Compound & Symmetry & Theory & Mean electron mass [m_e] \\
\hline
C6H4BrHgNO2 & C2/c & r2SCAN+rVV10 & 1.10 \\
Ge(SH)2S & Imm2 & r2SCAN+rVV10 & 0.42 \\
K4(O2)F6 & P-1 & r²SCAN & 18.00 \\
zircon-type neodymium vanadate & - & r²SCAN & 1.10 \\
LiNbO3 & Pnma & r²SCAN & 0.67 \\
CuS2Cl & P21/c & r2SCAN+rVV10 & 1.60 \\
Li3CuO2 & Ibam & r²SCAN & 1.00 \\
Na4ThMo4O16 & I41/a & r²SCAN & 4.00 \\